{"compound": "ZrTi3Pd2", "space_group": "Amm2", "method": "EAM (force field)", "transverse speed of sound in a polycrystal [km/s]": 1.968, "elastic Debye temperature [K]": 253.7}
{"compound": "Rb₂NaAgTiS₄", "space_group": "C222", "method": "DFT (PBEsol)", "transverse speed of sound in a polycrystal [km/s]": 1.754, "elastic Debye temperature [K]": 193.0}
{"compound": "NiP₂", "space_group": "Pnnm", "method": "DFT (PBEsol)", "transverse speed of sound in a polycrystal [km/s]": 4.170, "elastic Debye temperature [K]": 581.2}
{"compound": "PbCoCu2O4", "space_group": "P4/mmm", "method": "DFT (PBEsol)", "transverse speed of sound in a polycrystal [km/s]": 1.991, "elastic Debye temperature [K]": 282.5}
{"compound": "Al₂AsSb", "space_group": "R3m", "method": "DFT (PBEsol)", "transverse speed of sound in a polycrystal [km/s]": 2.882, "elastic Debye temperature [K]": 322.5}
{"compound": "CsLiSnBr₅Cl", "space_group": "P1", "method": "DFT (PBEsol)", "transverse speed of sound in a polycrystal [km/s]": 1.157, "elastic Debye temperature [K]": 117.1}
{"compound": "Na₃Cu₂AuC₆", "space_group": "C2/m", "method": "DFT (PBEsol)", "transverse speed of sound in a polycrystal [km/s]": 2.528, "elastic Debye temperature [K]": 324.9}
{"compound": "InAl₄N₅", "space_group": "Imm2", "method": "DFT (PBEsol)", "transverse speed of sound in a polycrystal [km/s]": 4.868, "elastic Debye temperature [K]": 717.9}